Calculated properties

| compound | space group | system | method | distance between the C-C neighbours that the load stretches most (at 0% tensile strain) [Å] | distance between the C-C neighbours that the load stretches most (at 1.2% tensile strain) [Å] | distance between the C-C neighbours that the load stretches most (at 3% tensile strain) [Å] | distance between the C-C neighbours that the load stretches most (at 6% tensile strain) [Å] | distance between the C-C neighbours that the load stretches most (at 9% tensile strain) [Å] | distance between the C-C neighbours that the load stretches most (at 12% tensile strain) [Å] |
|---|---|---|---|---|---|---|---|---|---|
| C | Fd-3m | in uniaxial strain normal to (100), lateral lattice held | DFT-r2SCAN | 1.541 | 1.547 | 1.556 | 1.572 | 1.588 | 1.605 |